Calculations on the band of the scissor of NH2 bonded to Al and Hf (one mode per cell) at the reacting site after the step N-H* + Hf(NEtMe)4 → N-Hf(NEtMe)3* + HNEtMe on AlN(10-10) with NH2 and H coadsorbed one per site on all first-layer Al and N atoms respectively (supercell cross-section 0.9 nm²) with PBEsol (remark: the product may have lower forms) yield a wave number (harmonic) of 1512 1/cm. With HSE06 (partly with r2SCAN force constants) + T-matrix and Boltzmann transport, we obtain for the point defect O_i in 3C-carborundum in F-43m, cubic (1 × 10²⁰ neutral defects per cubic centimeter) (remark: the same calculation in r2SCAN missed its lab check; from a small supercell, whose images affect the defect strongly; rough, as an atom is too loosely held to be harmonic) a loss of lattice thermal conductivity (LTC) at 300 K of 51 % and a defect-induced thermal resistivity at 300 K of 1.9 m K/kW. With scalar-relativistic r2SCAN, we obtain for a two-atom system of uncharged Ge and Sr in free space (positive sign corresponds to δ+ on Sr, lowest electronic state obtained) a μ at 2.2 Å separation of 5.59 D, a μ at 2.4 Å separation of 2.84 D and a μ at 2.6 Å separation of 3.56 D. With r²SCAN, we obtain for N_O–Si_Hf in monoclinic hafnium dioxide in P21/c, monoclinic (charge -1, at a 4-fold site of O, C1 symmetry, local vibrational mode: the highest of 2, mainly a stretch of O-Si) (remark: its lab check passed, but had no case like this) a Δω_harm (²⁸Si→³⁰Si at defect Si) of -7.5 1/cm. With r2SCAN with semicore states, we obtain for a Ga atom (bonded to 4 O at 1.84 to 1.98 Å) in amorphous InGaZnO4 (cooled at 3 K/ps) (defect-free, quenched sample 7) (remark: such values missed their lab check; a learned potential made the glass) a ⁷¹Ga quadrupole coupling constant (C_Q) of 16.0 MHz. With PBE0-D3(BJ), we obtain for the gas-phase reaction GeCl3(NH2) → GeCl3 + NH2 (remark: not checked against measurements) a bond dissociation enthalpy at 298 K of 336.6 kJ mol⁻¹ and a reaction entropy change at 298 K, 1 bar of 157 J/(mol K). With r2SCAN+rVV10, we obtain for the etch step (*Si)2(*SiH)SiH + F(g) → (*Si)2(*SiH)Si• + HF(g) (F• taking H) on Si(100)-(2×1):H with one H on each dimer atom (1.18 nm^2 surface supercell) (remark: this method missed its lab check on barriers; no saddle was found; semilocal DFT tends to lower or remove radicals' barriers) an Ea from the initial state of the path of 0.00 eV and an overall energy barrier, desorption included (largest energy rise from any state to any later state) of 0.18 eV. With a collision-limit estimate on CCSD(T)//PBE0-D3(BJ), we obtain for the gas-phase reaction Ru(acac)2(CO)2 → Ru(acac)(CO)2 + acac (acac: acetylacetonato) (remark: not checked against measurements) a log10 of an upper bound on the high-pressure rate constant in s⁻¹ at 200 °C of -13.5, a log10 of an upper bound on the high-pressure rate constant in s⁻¹ at 300 °C of -7.3 and a log10 of an upper bound on the high-pressure rate constant in s⁻¹ at 400 °C of -3.0. With DD-PBE0, we obtain for amorphous In2O3 with one O atom replaced by N (at an O position whose bonds to In were 2.09, 2.14, 2.21 and 2.27 Å long before the defect was created) (remark: a learned potential made the glass; not checked against measurements, and a related check on crystals missed; one site in one model) a transition level ε(+/-) measured down from the CBM of 0.59 eV and a transition level ε(+/-) measured from the VBM of 2.08 eV. Calculations on gaseous MgCpBr (name: bromo(cyclopentadienyl)magnesium) with ωB97M-V without VV10//ωB97X-D3(BJ) yield a permanent dipole moment (PDM) of 3.02 D. Calculations on H2O on bare h-La2O3(0001) (associative (non-dissociative) adsorption at 0.83 nm⁻²) with r2SCAN+rVV10 yield a d_min(O_ads-La_surf) of 2.66 angstrom, a d_min(H_ads-La_surf) of 2.62 angstrom, a shortest H-bond donated by the adsorbate (O–H···O, H···acceptor distance) of 1.70 angstrom and a largest adsorption-induced change in O-H bond length of 0.039 angstrom. Calculations on the gas-phase reaction TaCl4(NMe2) → TaCl3(NMe2) + Cl with a collision-limit estimate on PBE0-D3(BJ) (remark: not checked against measurements) yield a log10 of an upper bound on the high-pressure rate constant in s⁻¹ at 200 °C of -23.1, a log10 of an upper bound on the high-pressure rate constant in s⁻¹ at 300 °C of -16.2 and a log10 of an upper bound on the high-pressure rate constant in s⁻¹ at 400 °C of -11.3. Calculations on the reaction Sn* + 4 F* + 2 HCOOH(g) → Sn vacancy + SnF2(HCOO)2(g) + 2 HF(g) at a top Sn atom (originally bonded to 5 O and 1 F) on fluorinated rutile SnO2(110) surface with F coverage of 9.3 nm⁻² (1.29 nm^2 surface supercell) with RPBE//r2SCAN+rVV10 (remark: r2SCAN+rVV10 missed its lab check on which materials etch; sensitive to the slab's thickness) yield a ΔE_overall per atom removed of 2.56 eV. Calculations on In2O3 (space group Ia-3) with 6.25% of the In atoms replaced by Ga (1.9×10²¹ cm⁻³) (ordered array of neutral impurities, 6 nearest-neighbor O, pure host's r2SCAN lattice, local symmetry -3, spin-orbit coupling neglected) with TASK on r2SCAN geometries (remark: not checked against measurements; another form is close in energy, and other methods may prefer it) yield a CB velocity ratio (doped/undoped, corrected for zone folding, at the EF expected for 1 e⁻ per dopant) of 0.99, an unfolded conduction band (CB) weight at the Fermi level for an electron density equal to the dopant density of 99 %, a Ga contribution to the conduction band at the energy reached by filling it with one electron per dopant of 2.3 % and a projected weight of the undoped conduction band on the atom to be replaced, at the level one electron per dopant would reach of 3.4 %. With DD-r2SCAN, we obtain for the point defect Re_Ga in wurtzite gallium mononitride in P63mc, hexagonal (μ_tot(q = +4) = 0 μB, μ_tot(q = +3) = 1 μB) (remark: an unsure charge correction; such values missed their lab check) a vertical luminescence energy for conduction-band electron capture, initial defect charge +4 of 2.69 eV and a vertical absorption energy for exciting a valence band electron to the defect at charge +4 of 1.00 eV. Calculations on the gas-phase dissociation SF5Br⁺ → SF4Br⁺ (as loosely held pieces) + F with ωB97M-V//ωB97X-D3(BJ) (remark: not checked against measurements) yield a D(0 K) of 1.74 eV. With harmonic transition-state theory on optB88-vdW//rev-vdW-DF2, we obtain for scission of surface-bound CHC(O)CHC into surface-bound CCHCO and CH on Mo(110) (remark: the same calculation in rev-vdW-DF2 missed its lab check on barriers) a lg(k_fwd/s⁻¹) at 200 °C of 6.6, a lg(k_fwd/s⁻¹) at 300 °C of 7.8, a lg(k_fwd/s⁻¹) at 400 °C of 8.7 and a common logarithm of the rate constant of the back reaction in s⁻¹ per site, at 300 °C and unit coverages of 1.8. With PBEsol, we obtain for Mo3B2 in P4/mbm (r2SCAN structure) an average Fermi velocity of 5.65 ×10⁵ m/s. Calculations on the first transition state in the aqueous cleavage of the Si-F bond of Si(SiH3)3-F (a cluster model of silicon after a halogen's etch) by OH⁻ (4 further explicit waters, etchant at 1 mol/L, associative path; at this point: Si-O forms and H transfer) with B3LYP-D4/C-PCM yield a Si–F(leaving group) distance of 1.696 angstrom, a magnitude of the imaginary vibrational frequency of 149 1/cm, an internuclear distance of the nascent Si–O bond of 2.457 angstrom and an angle of the bond being formed to the leaving-group bond of 179 °. With LAK on r2SCAN geometries, we obtain for an O atom (neighbours Ga at 1.86 Å (which has 4 O), Ga at 1.88 Å (3 O), Zn at 1.97 Å (4 O); 2.87 Å from the defect) at an O vacancy (charge +1; the missing O was bonded to 2 Ga and 1 Zn; nearest metals Ga at 1.7 Å, Zn at 2.9 Å, Ga at 3.0 Å, Ga at 3.1 Å and Ga at 3.3 Å) in amorphous 1:3:2 indium-gallium-zinc oxide (remark: a learned potential made the glass; this form is never the stable one in HSE06) a s contribution to the local spin moment in the PAW sphere of 0.009 electrons and a np↑ − np↓ within the atomic PAW sphere of 0.058 electrons. With a collision-limit estimate on CCSD(T)//PBE0-D3(BJ), we obtain for the gas-phase reaction AlH2(OEt) → AlH(OEt) + H (remark: not checked against measurements) a log10 of an upper bound on the high-pressure rate constant in s⁻¹ at 200 °C of -22.5, a log10 of an upper bound on the high-pressure rate constant in s⁻¹ at 300 °C of -15.7 and a log10 of an upper bound on the high-pressure rate constant in s⁻¹ at 400 °C of -10.8. With HSE06-D3(BJ)//r2SCAN+rVV10 with a CCSD(T) cluster correction, we obtain for the reaction SiH2* → Si* + H2(g) (elimination from an adsorbed fragment; the group's H leaves with one of its own H atoms) bridging the two atoms of one dimer (Ge and Ge) on Ge(001)-(2×1) with all other surface sites capped by H (periodic surface cell, 2.56 nm²) (remark: not checked against measurements) an overall reaction energy, products separated of 1.37 eV, an energy change of reaction up to the adsorbed products of 1.33 eV and an energy of desorption of the gaseous product of 0.04 eV. Calculations on polar orthorhombic Hf0.25Zr0.75O2 with Ce substituting for 3.12% of the cations (cell relaxed to zero stress, single Zr24Hf7CeO64 SQS, all units switched together via the tetragonal structure) with r2SCAN+rVV10 (remark: this method missed its lab check; real films switch at far lower fields) yield an ideal coercive field from the steepest point of the switching energy profile, forward of 11.4 MV/cm and a theoretical intrinsic coercivity from the steepest slope of the polarization-reversal path, backward of 11.5 MV/cm. With HSE06, we obtain for F_i–H_i in low quartz (silicon(IV) oxide) (charge +1, spin 1/2, about C1 symmetry, nucleus: O with 2 Si at 1.62 Å, 2.86 Å from the atom with the most spin) (remark: HSE06, which gave the structure, may spread the hole too far) a Np↑ − Np↓ in the atom's PAW sphere of 0.012 electrons.